DFT results

## Ti2NbCo6Pt3 [No. 6], nickel incorporated on the platinum sublattice (next to 8 Co, 2 Nb and 2 Ti), sublattice concentration 1/6
r²SCAN results
lattice constant a: 5.246 Å
lattice constant b: 3.700 Å
lattice constant c: 8.344 Å
mean distance from the doped site to its 12 nearest neighbours: 2.578 Å
change in volume per atom: 0.747 %

## ordered Sr0.25Ca0.75Au [No. 123], neutral calcium-on-gold antisite, 32-site supercell
HSEsol results
density of states within about 0.4 eV of the Fermi level: 0.555 states/eV per atom

## RhPt4 [No. 166]
r²SCAN results
volume: 15.0 Å³ per atom

## SrAu6Ga4 [No. 187], cadmium incorporated on the gallium sublattice (9-fold site), sublattice concentration 1/12
r²SCAN results
substitution energy: 0.17 eV

## YTlSSe [No. 186]
TM results
hole mass (harmonic mean over directions): 0.344 m_e

## Sc3Cu2Al7 [No. 12], germanium incorporated on the aluminum sublattice (6-fold site), sublattice concentration 1/21
LDA results
density of states within about 0.4 eV of the Fermi level: 0.400 states/eV per atom

## TaSn3S8 [C2/m]
LDA results
theoretical band gap: 0.00 eV

## Sb2STe2 [No. 8]
ωB97X results
remark: doubtful
theoretical widest gap near the Fermi level: 3.039 eV
theoretical gap between filled and empty levels: 3.039 eV

## YSc2Te4 [No. 12]
r²SCAN results
shortest distance between two atoms: 2.906 Å

## Ti2TaRh3 [No. 123]
GGA-PBEsol results
bulk modulus: 229 GPa

## SrCuZn2Ga [No. 44], (010) slab, 8.5 Å thick film
PET-MAD-S 1.6 (machine-learned potential) results
surface energy: 0.96 J/m²

## CrAlF6 [No. 148], (11-20) slab, 9.9 Å thick film
GGA-PBEsol results
surface energy: 0.93 J/m²